When BaLiIn3 (I-4m2, tetragonal) (lattice parameters set to BaZnIn3 values) is calculated with r2SCAN meta-GGA, the lowest zone-centre optic mode frequency (negative when imaginary) is 49.52 1/cm.